DFT results

r²SCAN gives antiperovskite La3AlN in Pm-3m a formation energy of -0.88 eV/atom.
r²SCAN predicts that ZnInGeN$_3$ in #4 has a formation energy of -0.24 eV/atom.
PBEsol+DMFT at 600 K with a fixed double counting, paramagnetic predicts that Co$_4$Pd$_{12}$S$_7$ in #217 (double counting: fixed, bands: pbesol, kelvin: 600) has a paramagnetic DMFT band gap of 0.0 eV, a correlation-induced mass enhancement calculated with DMFT of 1.58, a Sommerfeld coefficient γ per formula unit from DMFT of 96.0 mJ/(mol K²), a maximum persistent local magnetic moment along one axis in the paramagnetic state (DMFT) of 0.66 μB and a largest equal-time local moment ⟨m_z²⟩^(1/2) from dynamical mean-field theory (DMFT) of 1.61 μB.
r2SCAN+U gives Zn2CoMnO4 in P3m1 a maximum on-site magnetic moment of 3.96 μB, a J$_s$ of 0.00 T and a lowest energy among non-FM spin configurations, referenced to FM of -100 meV per magnetic atom.
r²SCAN gives ordered Mg$_{0.5}$Zn$_{2.5}$Os in #38 a bulk modulus B$_0$ of 145 GPa.
r2SCAN+rVV10 gives Nb$_2$S$_5$ in #8 a theoretical density of 3.86 g cm⁻³, a decomposition energy (negative if stable) of 44 meV atom⁻¹, an E$_{coh}$ of 5.17 eV/atom and a total density of states (TDOS) at E$_F$ of 0.20 per eV per atom.
HSE gives Cu$_3$Pd(P$_2$O$_7$)$_2$ in #2 a calculated minimum direct band gap of 3.51 eV.
r²SCAN gives Ti$_4$ON$_4$ in #8 a bulk modulus B$_0$ of 241 GPa.
GGA-PBEsol predicts that La$_4$Co$_5$Ru in #12 has a volume per atom of 18.6 A^3/atom.
r²SCAN predicts that Ti$_8$Co$_2$CuC$_8$ in #139 has a magnetic moment per atom of 0.00 Bohr magnetons per atom.
r2SCAN+rVV10 predicts that Cu2HgSn2O4 in Pm has a volume per atom of 13.4 A^3/atom.
r²SCAN predicts that Y$_5$C$_3$As in #63 has a magnetic moment per atom of 0.00 Bohr magnetons per atom.
r2SCAN+U gives KAgFeF$_6$ in #82 a theoretical density of 3.74 g cm⁻³ and a decomposition energy (negative if stable) of 34 meV atom⁻¹.
r2SCAN+U predicts that MgMnGe$_2$O$_6$ in #164 has a volume per atom of 10.7 A^3/atom.
r²SCAN predicts that a (110)-oriented Co$_3$Ga$_4$ surface in #123 has a surface energy γ of 1.50 J m⁻².
r2SCAN+rVV10 predicts that SbTe2IO12 in P-1 has a bulk modulus B$_0$ of 115 GPa.